LDA run on PtCoGeSi (100) (space group P2_1), slab thickness = 4.8 Å finished: vacuum work function = 4.99 eV